Crystal	Space group	System	Method	Remark	Result
CuAlO2	Pna21	-	r2SCAN+D3(BJ)	doubtful: it includes the strain energy of another functional's geometry	formation energy -2.14 eV per atom
Na2AgBi	Cmcm	-	PBEsol	-	bulk modulus 24 GPa
CdZn4SeTe4	Imm2	-	LDA	-	lowest optical phonon at the zone centre (negative if imaginary) 41.68 cm⁻¹
HgZnSe2	R3m	-	Stillinger-Weber (force field)	-	lowest optical phonon at the zone centre (negative if imaginary) 34.90 cm⁻¹
Ca3AuN	Pm-3m	+2.4% [001] uniaxial strain	r2SCAN	without LO-TO splitting	highest zone-center phonon 347 cm⁻¹
ZrNbSe4	I-4m2	-	PET-OMAD-S (machine-learned potential)	without LO-TO splitting	highest zone-center phonon 246 cm⁻¹
InGa2BSb4	R3m	-	optB88-vdW	-	density of states within about 0.2 eV of the Fermi level 0.084 states/eV per atom
Ba4SrTe5	I4/mmm	-	DD-RSH-CAM	-	calculated smallest direct gap 2.757 eV
Ag3PS2Te2	C2	-	LDA	-	calculated band gap 0.55 eV
HfZr4Se10	P-3m1	-	HSE06	-	calculated band gap 0.98 eV
Na2Al2S3Te	C2	-	r2SCAN	-	lowest optical phonon at the zone centre (negative if imaginary) 75.41 cm⁻¹; mean electronic relative permittivity 4.173; long-wavelength refractive index (mean over directions) 2.043
InGa2NAs2	Cm	-	PET-OMat-S (machine-learned potential)	-	shear modulus (Hill average) 37.85 GPa; Young's modulus (Hill average) 96.44 GPa; Poisson's ratio (Hill average) 0.274; Vickers hardness (empirical estimate) 5.715 GPa; longitudinal speed of sound in a polycrystal 4.656 km/s; transverse speed of sound in a polycrystal 2.597 km/s
SrLaAgIn	F-43m	-	WC	-	volume 29.0 Å³ per atom
InSeI	C2/m	-	r2SCAN+D3(BJ)	-	electron effective mass 0.20 electron masses
HgZnSn2As4	I-4	lattice parameters set to HgZnSn2Sb4 values	PBEsol	-	lowest optical phonon at the zone centre (negative if imaginary) 37.72 cm⁻¹
NbCo5	Cmmm	-	r2SCAN+rVV10	-	density of states within about 0.2 eV of the Fermi level 0.645 states/eV per atom; spin polarisation near the Fermi level -60.56 %; largest spin moment on one atom 1.756 μB
Sr3Bi2S4Te2	R-3m	-	HSE06+D3(BJ)	without LO-TO splitting	highest zone-center phonon 285 cm⁻¹
Rb2NaTeH	P4/mmm	-	PBEsol	-	formation energy -0.60 eV per atom
La2Br4ICl	Amm2	shear strain of +2.4% between the [010] and [100] directions	r2SCAN	-	lowest optical phonon at the zone centre (negative if imaginary) 49.29 cm⁻¹; mean electronic relative permittivity 3.943; long-wavelength refractive index (mean over directions) 1.986
B8 AlP	-	at 2 gigapascals	HSE12s	-	lowest optical phonon at the zone centre (negative if imaginary) 193.6 cm⁻¹
double perovskite LiLa2RuO6	-	-	BLYP	not the ground state	magnetic moment 0.30 μB per atom
Al4TeSeS2	R3m	at 2 gigapascals	HSE06+D3(BJ)	-	volume 22.5 Å³ per atom
BaAl2AgSi	I4mm	-	r2SCAN	-	resistivity times mean free path, ρλ (along c) 187.4 10⁻¹⁶ Ω m²
Cu2CdSnTe4	I-42m	+0.8% [001] uniaxial strain	HSE06	-	volume 30.6 Å³ per atom